At the GGA-PBEsol level, Zn₂PtHf (F-43m, #216) shows a ΔH_f of -0.58 eV/atom. According to AM05, PdLaGeP (P4/nmm, #129) (remark: doubtful: it includes the strain energy of another functional's geometry) has a ΔH_f of -0.94 eV/atom. At the r2SCAN meta-GGA level, BiCsS₂ (R-3m, #166) shows a ΔH_f of -0.90 eV/atom. According to r2SCAN meta-GGA, PtNi₃Co₂Sc₆ (I4mm, #107) (remark: doubtful) has a ΔH_f of -0.59 eV/atom. According to SevenNet-l3i5 (machine-learned potential), GdSnO (C2/m) has a ΔH_f of -2.06 eV/atom. According to HSE06 hybrid DFT, K₂FBr (R-3m, #166) has a ΔH_f of -2.30 eV/atom. According to PET-OMat-S (machine-learned potential), InAl₂GaP₂Bi₂ (Amm2, #38) has a ΔH_f of -0.09 eV/atom. According to r²SCAN+D3(BJ)-ATM, GaCd₂CuTe₄ (I-42m, #121) has a ΔH_f of -0.41 eV/atom. At the PET-OMat-S (machine-learned potential) level, In₂Co₆CN (Fm-3m, #225) shows a ΔH_f of -0.04 eV/atom. According to HSE06 hybrid DFT, Be₂Si₂PAs₃ (C2, #5) has a ΔH_f of -0.34 eV/atom. According to SCAN+rVV10, Ca4S3Se (Pm-3m) has a ΔH_f of -2.45 eV/atom. At the TM level, Mg2ZnCd2O5 (Imm2) shows a ΔH_f of -1.75 eV/atom. According to rSCAN, In2PAs (I-42d) (remark: doubtful: it includes the strain energy of another functional's geometry) has a ΔH_f of -0.38 eV/atom. According to r2SCAN meta-GGA, Rb₂Cs₂OI₂ (I4/mmm, #139) has a ΔH_f of -1.59 eV/atom. According to GGA-PBEsol, Al₂Au₂Y (I4/mmm, #139) has a ΔH_f of -0.74 eV/atom. According to MACE-MPA-0 (machine-learned potential), AlCdPt₂ (P4/mmm, #123) has a ΔH_f of -0.75 eV/atom. At the TM level, MoWTe₄ (R3m, #160) (remark: doubtful: it includes the strain energy of another functional's geometry) shows a ΔH_f of -0.24 eV/atom. At the HSE06 hybrid DFT level, AgPdO₂ (P6₃/mmc, #194) shows a ΔH_f of -0.10 eV/atom. At the r²SCAN+SOC level, BaPdAlGa (R3m) shows a ΔH_f of -0.59 eV/atom. According to GGA-PBEsol, Cd₂Li₂Cs₂Te₃Se (C2, #5) has a ΔH_f of -0.93 eV/atom. According to GGA-PBEsol, InGa₃PBi₃ (P3m1, #156) has a ΔH_f of 0.08 eV/atom. At the HSE06 hybrid DFT level, PtBa (R-3m, #166) shows a ΔH_f of -0.75 eV/atom. According to DFT-LDA, BaAuIn (P-6m2) has a ΔH_f of -0.63 eV/atom. According to SCAN, CdZnPbBeS₄ (I-4, #82) (remark: doubtful: it includes the strain energy of another functional's geometry) has a ΔH_f of -0.80 eV/atom.